DFT results

DFT-r2SCAN gives YMg2Ga4 in C2/c a resistivity times mean free path along worst axis of 31.5 ×10⁻¹⁶ Ω m².
DFT-r2SCAN predicts that CaZr$_{2}$N$_{3}$ in No. 71 has a resistivity times mean free path along worst axis of 30.7 ×10⁻¹⁶ Ω m².
DFT-r2SCAN predicts that Y$_{2}$RhAuC in No. 123 has a resistivity times mean free path along worst axis of 23.1 ×10⁻¹⁶ Ω m².
DFT-r2SCAN predicts that Ba$_{2}$Au$_{3}$Si in No. 25 has a resistivity times mean free path along worst axis of 36.4 ×10⁻¹⁶ Ω m².
DFT-r2SCAN gives Ni$_{3}$Cu in No. 166 a resistivity times mean free path along worst axis of 6.99 ×10⁻¹⁶ Ω m² and a spin polarisation of current of 32 %.
DFT-r2SCAN gives Ca$_{7}$Rh$_{20}$B$_{14}$ in No. 69 a resistivity times mean free path along worst axis of 33.9 ×10⁻¹⁶ Ω m².
r2SCAN+rVV10 predicts that AuSb$_{2}$S$_{2}$ in No. 11 has a resistivity times mean free path along worst axis of 496 ×10⁻¹⁶ Ω m².
DFT-r2SCAN gives Y6C2NSe3 in C2/m a resistivity times mean free path along worst axis of 38.4 ×10⁻¹⁶ Ω m².